{"compound": "tetragonal RhCu3Al4", "space_group": "P4/mmm, tetragonal", "method": "SOGGA", "remark": "without LO-TO splitting", "maximum zone-center phonon frequency (no LO-TO splitting) [cm⁻¹]": 372}
{"compound": "trigonal barium arsenide", "space_group": "P-3m1, trigonal", "method": "PET-MAD-S 1.6 (machine-learned potential)", "ΔE_f [eV/atom]": -1.36}
{"compound": "monoclinic BaPbC4N4S4", "space_group": "C2, monoclinic", "method": "DFT-HSE06", "computed energy band gap [eV]": 3.86}
{"compound": "cubic Cu7Al", "space_group": "Fm-3m, cubic", "system": "with the lattice vectors of Rh7Al", "method": "DFT-HSE06", "remark": "without LO-TO splitting", "maximum zone-center phonon frequency (no LO-TO splitting) [cm⁻¹]": 240}
{"compound": "tetragonal CaGeN", "space_group": "P4/nmm, tetragonal", "system": "+3% [001] uniaxial strain", "method": "WC", "V/N [Å³ per atom]": 16.1}
{"compound": "Sb2O5", "space_group": "Fdd2", "system": "+2% biaxial strain in the (001) plane, other dimensions held", "method": "DFT-PBEsol", "remark": "doubtful", "one-third of the trace of the high-frequency dielectric tensor": 4.673, "long-wavelength refractive index n_∞ averaged over polarisation directions": 2.162, "lab value": "unstrained Sb2O5 (phase not stated): refractive index 2 (mean index)"}
{"compound": "rhombohedral Na3TeO3F3", "space_group": "R3, rhombohedral", "method": "SevenNet-l3i5 (machine-learned potential)", "bulk modulus B_0 [GPa]": 42}
{"compound": "tetragonal Ti2ZrN3", "space_group": "I4/mmm, tetragonal", "system": "with the lattice vectors of Ti2NbN3", "method": "DFT-PBEsol", "computed energy band gap [eV]": 0.00}
{"compound": "cubic Ru3Pt", "space_group": "Pm-3m, cubic", "system": "with the lattice vectors of Fe3Pt", "method": "DFT-r2SCAN", "remark": "without LO-TO splitting", "maximum zone-center phonon frequency (no LO-TO splitting) [cm⁻¹]": 225}
{"compound": "Ba2CoGa", "space_group": "R3m", "method": "PET-OMat-S (machine-learned potential)", "V/N [Å³ per atom]": 36.3}
{"compound": "tetragonal Ti2WPd", "space_group": "P4/mmm, tetragonal", "method": "DFT-PBEsol", "direction-averaged ρλ [10⁻¹⁶ Ω m²]": 10.84, "ab-plane ρ × λ [10⁻¹⁶ Ω m²]": 9.021, "c-axis resistivity–mean free path product [10⁻¹⁶ Ω m²]": 18.13, "Hill-averaged Poisson ratio": 0.336, "longitudinal wave velocity of the polycrystalline aggregate [km s⁻¹]": 5.191, "polycrystalline shear wave velocity [km s⁻¹]": 2.581}
{"compound": "AlB3N4", "space_group": "P-43m", "system": "at 16 GPa", "method": "DFT-r2SCAN", "remark": "without LO-TO splitting", "maximum zone-center phonon frequency (no LO-TO splitting) [cm⁻¹]": 1091}
{"compound": "Mg3GeO", "space_group": "Pm-3m", "method": "SOGGA", "V/N [Å³ per atom]": 14.8}
{"compound": "tetragonal Ga3BN2P2", "space_group": "P-4m2, tetragonal", "method": "rev-vdW-DF2", "remark": "without LO-TO splitting", "maximum zone-center phonon frequency (no LO-TO splitting) [cm⁻¹]": 695}
{"compound": "cubic V6GaSb", "space_group": "Pm-3, cubic", "method": "WC", "mean density of states in a window of roughly ±0.2 eV centred on E_F [states/eV per atom]": 1.629}
{"compound": "BaSrAuBi", "space_group": "F-43m", "method": "DFT-HSE06", "C44 [GPa]": 13.53, "Hill-averaged Poisson ratio": 0.274, "longitudinal wave velocity of the polycrystalline aggregate [km s⁻¹]": 2.754, "polycrystalline shear wave velocity [km s⁻¹]": 1.538, "Debye temperature (elastic) [K]": 156.9}
{"compound": "TiPt3", "space_group": "I4/mmm", "system": "on the lattice of TiAl3", "method": "DFT-r2SCAN", "ab-plane ρ × λ [10⁻¹⁶ Ω m²]": 13.38, "c-axis resistivity–mean free path product [10⁻¹⁶ Ω m²]": 13.70}
{"compound": "BaSiF6", "space_group": "Fm-3m", "system": "+4.5% biaxial strain in the (001) plane, other dimensions held", "method": "DFT-PBEsol", "remark": "without LO-TO splitting", "maximum zone-center phonon frequency (no LO-TO splitting) [cm⁻¹]": 667}
{"compound": "Fe2BiNbO6", "space_group": "R3", "method": "vdW-DF-C09", "total magnetic moment per atom [μ_B/atom]": 0.80}
{"compound": "tetragonal Ti2AuZn", "space_group": "I4/mmm, tetragonal", "method": "DFT-PBEsol", "ΔE_f [eV/atom]": -0.34}
{"compound": "trigonal Zr2Nb4C3", "space_group": "P-3m1, trigonal", "method": "PET-OMAD-S (machine-learned potential)", "bulk modulus B_0 [GPa]": 162}
{"compound": "rhombohedral IGZO", "space_group": "R3m, rhombohedral", "system": "-0.75% [1-100] uniaxial strain", "method": "DFT-PBEsol", "remark": "doubtful", "one-third of the trace of the high-frequency dielectric tensor": 4.619, "long-wavelength refractive index n_∞ averaged over polarisation directions": 2.149, "lab value": "unstrained InGaZnO4 (phase not stated): electronic permittivity 3.6"}
{"compound": "trigonal Lu2In3Ga3N8", "space_group": "P3m1, trigonal", "method": "DFT-r2SCAN", "V/N [Å³ per atom]": 14.3}
{"compound": "Na2TaBiO6", "space_group": "R3", "system": "at 2 GPa", "method": "DFT-HSE06", "computed E_g^dir [eV]": 3.205}